With HSE06-D3(BJ)//r2SCAN+rVV10, we obtain for the reaction Sn-O-H* + Ti(OMe)4 → Sn-O-Ti(OMe)3* + MeOH (next cycle's ligand exchange; following O-H* + SnCl4 → O-SnCl3* + HCl and then O-SnCl3* + H2O → O-SnCl2(OH)* + HCl and then O-SnCl2(OH)* + H2O → O-SnCl(OH)2* + HCl and then O-SnCl(OH)2* + H2O → O-Sn(OH)3* + HCl; the grafted Sn is bonded to one O and one OH of the surface) on α-cristobalite SiO2(101) with 4.9 single silanols per nm² (1.63 nm² cell) (remark: the starting surface has a lower form) a calculated band gap of the thin slab before the reaction step (surface states included) of 6.18 eV, a vacuum-referenced highest occupied level of the unreacted slab of -8.82 eV and a lowest unoccupied energy level of the starting slab with respect to vacuum of -2.64 eV.